DFT results

HfZr4Al (space group Amm2)
functional: rMS-RPBEl
computed band gap: 0.00 eV

gittinsite (CaZrSi2O7)
functional: HSE06
computed band gap: 6.61 eV